Formula, Case, Functional, Remark, μ_Re in the PAW sphere at defect charge state q = 0 [μB]
3C-silicon carbide, substitutional Re on the C site, r2SCAN, the spin is unsure, 0.61